Calculated properties

According to PBE, MnGeO3 (R3) (on the lattice of MnSnO3) (remark: doubtful) has a density of states within about 0.2 eV of the Fermi level of 0.193 states/eV per atom.

At the PBE level, LaPd2As2 (I4/mmm) shows a density of states within about 0.2 eV of the Fermi level of 0.338 states/eV per atom.

According to revPBE, Sc2AgTiN4 (P-6m2) (-0.5% isotropic strain within the (0001) plane) has a density of states within about 0.2 eV of the Fermi level of 0.181 states/eV per atom, an energy relative to the unstrained cell of 0.342 meV/atom and a mean in-plane stress, positive in tension of -1.336 GPa.

At the PBE level, TiNbCo4Al2 (Pmm2) shows a density of states within about 0.2 eV of the Fermi level of 0.931 states/eV per atom.